First-principles data

* silver(111) on top of hafnium disulfide (0001): r2SCAN+rVV10 (remark: this method failed a lab check: work of separation) W$_{sep}$ 0.684 J m-2
* Cmcm SrSn(010) on I4/mcm CsN3(101): r2SCAN+rVV10 (remark: this method failed a lab check: work of separation) W$_{sep}$ 0.415 J m-2
* P-3m1 Mg3Sb2(0001) on P63/mmc MoSe2(0001): r2SCAN+rVV10 W$_{sep}$ 0.482 J m-2, shortest interatomic distance across the interface 2.74 Å, potential step due to the interface dipole -1.10 eV
* ErAuSn(110) on top of gallium arsenide (110): r2SCAN+rVV10 W$_{sep}$ 1.43 J m-2, shortest interatomic distance across the interface 2.58 Å, potential step due to the interface dipole -0.428 eV
* zirconium digermanide (001) on top of titanium disilicide (111) [Fddd]: r2SCAN+rVV10 W$_{sep}$ 1.77 J m-2, shortest interatomic distance across the interface 2.40 Å, work function of ZrGe$_{2}$ minus that of TiSi$_{2}$ -0.254 eV
* chromium antimonide (10-10) on top of Si$_{3}$Ge(210) [diamond structure (310)]: r2SCAN+rVV10 (remark: this method failed a lab check: work of separation) W$_{sep}$ 1.84 J m-2
* indium borate (10-14) on top of zirconium germanate (001): r2SCAN+rVV10 W$_{sep}$ 0.923 J m-2, shortest interatomic distance across the interface 1.98 Å, potential step due to the interface dipole 0.211 eV
* aluminum phosphide (100) on top of Sr$_{2}$Sn(001): r2SCAN+rVV10 W$_{sep}$ 1.32 J m-2, shortest interatomic distance across the interface 2.56 Å, potential step due to the interface dipole 1.83 eV
* aluminum diboride (10-11) on top of AgYTe$_{2}$(101): r2SCAN+rVV10 (remark: this method failed a lab check: work of separation) W$_{sep}$ 0.749 J m-2
* gold(110) on top of scandium nitride (100), fit 2: r2SCAN+rVV10 (remark: this method failed a lab check: work of separation) W$_{sep}$ 1.30 J m-2
* I4/mmm Rb2HgO2(001) on Fm-3m SnTe(100): r2SCAN+rVV10 W$_{sep}$ 0.230 J m-2, shortest interatomic distance across the interface 3.67 Å, potential step due to the interface dipole -1.03 eV
* vanadium(110) on top of calcium molybdate (001): r2SCAN+rVV10 (remark: this method failed a lab check: work of separation) W$_{sep}$ 2.71 J m-2
* magnesium stannide (111) on top of titanium dioxide (101) [P4$_{2}$/mnm]: r2SCAN+rVV10 W$_{sep}$ 1.09 J m-2, shortest interatomic distance across the interface 1.99 Å, potential step due to the interface dipole -1.32 eV
* Pnma LaLuO3(100) on F-43m ScNiSb(110), fit 2: r2SCAN+rVV10 W$_{sep}$ 2.12 J m-2, shortest interatomic distance across the interface 1.95 Å, potential step due to the interface dipole -0.981 eV
* Fm-3m SrF2(110) on C2/m Gd3BiO3(100), fit 2: r2SCAN+rVV10 W$_{sep}$ 0.794 J m-2, shortest interatomic distance across the interface 2.19 Å, potential step due to the interface dipole -1.23 eV
* I41/amd Sn(110) on Fm-3m NdSe(100): r2SCAN+rVV10 W$_{sep}$ 1.24 J m-2, shortest interatomic distance across the interface 3.17 Å, work function of Sn minus that of NdSe 2.00 eV
* P-3m1 Pr2O2Se(01-11) on Immm Sr2PdO3(001), fit 2: r2SCAN+rVV10 W$_{sep}$ 0.949 J m-2, shortest interatomic distance across the interface 2.43 Å, potential step due to the interface dipole 1.48 eV
* N-terminated Ti$_{3}$AlN(001) (antiperovskite structure) covered by niobium(110): r2SCAN+rVV10 W$_{sep}$ 3.54 J m-2, work of adhesion (lesser of the work of separation and twice the metal surface energy) 3.54 J m-2, contact angle 64.7 °, equilibrium interface separation d$_{eq}$ 2.13 Å
* CaZn$_{2}$As$_{2}$(0001) on top of hexagonal cadmium selenide (10-10): r2SCAN+rVV10 W$_{sep}$ 0.819 J m-2, shortest interatomic distance across the interface 2.44 Å, potential step due to the interface dipole -0.576 eV
* disilicon dinitride oxide (110) on top of ferroelectric orthorhombic zirconia(100): r2SCAN+rVV10 W$_{sep}$ 2.68 J m-2, shortest interatomic distance across the interface 1.66 Å, potential step due to the interface dipole 0.663 eV
* YGe$_{3}$(010) on top of tantalum carbide (100): r2SCAN+rVV10 W$_{sep}$ 1.73 J m-2, shortest interatomic distance across the interface 2.56 Å, work function of YGe$_{3}$ minus that of TaC -0.877 eV
* neodymium disulfide (100) on top of indium phosphide (100): r2SCAN+rVV10 W$_{sep}$ 1.07 J m-2, shortest interatomic distance across the interface 2.71 Å, potential step due to the interface dipole 0.252 eV
* Ba$_{5}$Sb$_{4}$(100) on top of ScAuSn(100): r2SCAN+rVV10 W$_{sep}$ 1.32 J m-2, shortest interatomic distance across the interface 2.84 Å, potential step due to the interface dipole -0.0687 eV
* cesium bromide (100) on top of magnesium oxide (100): r2SCAN+rVV10 W$_{sep}$ 0.208 J m-2, shortest interatomic distance across the interface 2.94 Å, potential step due to the interface dipole 0.0768 eV